First-principles data

With r2SCAN+rVV10, we obtain for the reaction Sn-O + CH3OH → Sn-OCH3 + H-O of one molecule with one Sn-O bond in amorphous SnO2 network (one bond selected for low ETS, r = 1.92 Å, CN(attacked Sn) = 6 O, CN(leaving O) = 2 Sn, θ(Sn–O–Sn) = 140°) (remark: barely checked against measurements; a learned potential made the glass; other bonds change too; probably about 0.2 eV too low, to judge by coupled cluster on molecules; the search is unsure in glasses with a metal; the attacked bond doesn't fully break) a TS energy (relative to the isolated molecule and bare glass) of 1.08 eV.
With PBE0-D3(BJ)/SMD//B3LYP-D4, we obtain for H3PO4-mediated Si–N bond scission by water at the SiF2-NH unit of the SiF2NH(SiH2NH) ring (silicon nitride cluster model, aqueous phase) (microsolvated by 3 extra waters, 1 mol/L etchant, associative route) (remark: this method missed its lab check; in ωB97M-V/SMD it lies below a neighboring minimum, so is no barrier from that side) a fourth transition-state free energy with respect to infinitely separated reactants (hydrogen transfer, 25 °C) of -33.3 kJ/mol.
Calculations on a Ga atom (bonded to 4 O; to 5 O without the defect; 2.11 Å from the defect) at an O vacancy (charge 0; the missing O was bonded to 3 Ga; nearest metals Ga at 1.6 Å, Ga at 2.0 Å, Ga at 2.1 Å, In at 3.3 Å and Ga at 3.4 Å) in amorphous In-Ga-O with In:Ga = 1:2 with r2SCAN (remark: such values missed their lab check; a learned potential made the glass; includes a lasting rearrangement of the glass) yield a C_Q(⁷¹Ga) of -23.3 MHz and a quadrupolar asymmetry of 0.39.
With PBEsol on r2SCAN geometries, we obtain for vanadium diffusing by the vacancy mechanism in orthorhombic ZrSi2 (Cmcm) (Zr-site substitution with a V_Zr partner, c < a < b setting) (remark: not checked against measurements; an upper bound; activation energies built on it missed their lab check) a migration energy along [100] of 4.83 eV, an upper bound on the migration barrier within the (010) plane of 4.99 eV, an upper bound on the migration barrier for three-dimensional diffusion of 5.93 eV and a peak energy of the highest impurity–vacancy exchange step, measured from the most strongly bound impurity–vacancy pair of 4.09 eV.
With harmonic transition-state theory on optB88-vdW//rev-vdW-DF2, we obtain for the reaction Si2H6* → 2 SiH3* on Si-terminated tetragonal MoSi2(112) precovered with 3.6 (Cp) per nm² (A = 1.65 nm²) (remark: the same calculation in rev-vdW-DF2 missed its lab check on clean surfaces' barriers; the barrier may be too high, as the path starts above the reactants' lowest state; the layer rearranges into a higher form than its reference, and a lower one may exist; the search may have missed a lower arrangement of the layer) a log₁₀ of the forward rate constant kf (s⁻¹) at 200 °C of -6.3, a log₁₀ of the forward rate constant kf (s⁻¹) at 300 °C of -3.2, a log₁₀ of the forward rate constant kf (s⁻¹) at 400 °C of -1.1 and a log10 γ (reaction probability per gas-phase collision with the surface, no blocking by the layer, 300 °C) of -14.9.
Calculations on a neutral As atom on C's site in clean diamond(001)-2×1 (1.01 nm² cell) with r2SCAN+rVV10 (remark: this method missed its lab check; a carrier lies partly on the slab's underside; includes a rearrangement of the surface; its electronic state is in doubt; the reference's carrier lies at the surface, so it depends on that one's depth) yield a segregation energy to the first (top) atomic layer from the 9th (negative = energetically favored) of -9.03 eV and a segregation energy from layer 9 to layer 3 (beneath a dimer row), negative if favorable of -1.46 eV.
Calculations on the removal of one surface atom as GeCl2(g) on Ge(110), each top Ge atom capped by one H, after adsorption of 1.5 HCl nm⁻² (cell area 1.36 nm²) with r2SCAN+rVV10 (remark: not checked against measurements; a rebuilt layer, which a real surface needn't reach; an upper bound) yield an E_rem, lowest value among the sites found, any ligands sourced from the surface of 3.70 eV.
With HSE06 ΔSCF on r2SCAN+rVV10 geometries, we obtain for a C atom (in a molecule with no bond to the surface; bonded to 3 H and Si; one of 3 alike) of intact adsorbed SiMe3(OMe) on Si(100)-(2×1) with one OH and one H coadsorbed on each dimer in a non-alternating arrangement along the row (at a coverage of 0.85/nm²) (remark: not checked against measurements; the surface is metastable, as it has a lower form) a core-level C 1s binding-energy shift relative to C bonded to 3 H and Si in gaseous SiMe3(OMe) of -0.32 eV.
Calculations on the reaction NiCp(NO)* → Ni(cyclo[CCHCHCHCH])(NO)* + H* on Si-terminated NiSi2(111) precovered with 7.8 Cl per nm² (A = 1.15 nm²) with harmonic transition-state theory on r2SCAN+rVV10//rev-vdW-DF2 (remark: the same calculation in rev-vdW-DF2 missed its lab check on clean surfaces' barriers; the surface itself rearranges; the layer rearranges into a higher form than its reference, and a lower one may exist; any barrier to entering the layer is left out; may be too fast, as any rise to the separated fragments isn't counted) yield a log10 γ (reaction probability per gas-phase collision with the surface, no blocking by the layer, 300 °C) of -20.6.
With HSE06, we obtain for interstitial O in amorphous In-Zn oxide (In:Zn = 1:3) (at a site where it rests at charge 0 as a peroxide ion, with O bonded to Zn at 1.98 Å, Zn at 2.00 Å, and O bonded to Zn at 1.99 Å, In at 2.14 Å, Fermi level at the conduction band minimum, against ½O2) (remark: a learned potential made the glass; not checked against measurements, and a related check on crystals missed; a single hole may be bound too weakly; one site in one model; includes a lasting rearrangement of the glass) an energy of formation for charge state -1 of 0.80 eV.
Calculations on a V adatom on Ir(100) with RPBE (remark: the same calculation in r2SCAN+rVV10 missed its lab check on barriers) yield an Ed (hopping, easiest direction) of 1.005 eV and an Ea for exchange with a surface atom of 1.070 eV.
Calculations on Au4 adsorbed on single-layer 1T-PtSe2 (most stable structure located, not reacted with the substrate) with r2SCAN+rVV10 (remark: this method missed its lab check) yield a cluster binding energy per atom vs. separated adatoms on the surface (positive = bound) of 0.84 eV, an E_detach (one atom to an isolated adatom) of 1.15 eV, a ΔE per atom relative to bulk metal of 1.43 eV, a per-atom atomisation energy of the adsorbed cluster into gas-phase atoms, leaving the clean slab of 2.39 eV and a fragmentation energy into adsorbed clusters of 2 and 2 atoms of 1.49 eV.
Calculations on H_i close to the Ge(001)–Al2O3 boundary (2.2 Å into the Ge from interface 2, the lower (001) face of Ge against Al2O3, bonded to 1 O at charge +1, bonded to 1 Ge at charge -1, Fermi level at the VBM of Ge, against H2 molecules) with HISS (remark: one site in one model; not checked against measurements) yield a formation energy for a defect charge of 0 of 1.25 eV and a formation energy for a defect charge of -1 of 1.76 eV.
With r2SCAN on HSE06 geometries, we obtain for Y on Hf's site next to interstitial H in monoclinic HfO2 (P21/c) (charge +1, spin 1/2, about C1 symmetry, nucleus: O with 3 Hf at 2.05 to 2.14 Å, 2.68 Å from the atom with the most spin) a quadrupolar coupling constant χ of oxygen-17 of -0.46 MHz and a spin-up minus spin-down electron count in the atom's Voronoi cell of 0.042 electrons.
Calculations on the Sc–Sc complex (Sc_Al–Sc_Al) in wurtzite AlN (P63mc) (most favourable atomic arrangement for each defect charge) with HSE06 (remark: not checked against measurements) yield a lowest principal elastic dipole moment at charge -1 and EF = Ev (positive sign: defect expands the lattice) of 13.6 eV, a second-largest principal value of the elastic dipole tensor Pij at q = -1 with the Fermi level at the valence band edge (positive sign for expansion) of 25.5 eV and a maximum principal elastic dipole, charge -1, EF − E_VBM = 0 (positive for expansion) of 28.0 eV.
With PBEsol on r2SCAN geometries, we obtain for Cd diffusing by the vacancy mechanism in cubic NiAl (Pm-3m) (on the Ni sublattice, in a pair with one Ni vacancy) (remark: not checked against measurements) an Eb(solute–vacancy), with Eb > 0 for attraction of 0.12 eV.